Sc7Hf2TaN10 [P2/m], double counting: following, bands: r2scan, kelvin: 600, wavelength: 633; r2SCAN+DMFT at 600 K with no U on the anions, paramagnetic; lowest DMFT plasmon energy E$_p$ (most conductive polarization or polarization average) 2.24 eV
CsYSnS$_4$ [P$\bar{1}$]; HSEsol; V/N 30.1 A^3/atom
LiAlSiTe$_4$ [I$\bar{4}$]; r2SCAN meta-GGA; formation energy per atom -0.52 eV per atom
Ca$_4$FeO$_5$ [C2/m]; PBEsol+U; static k value 21.6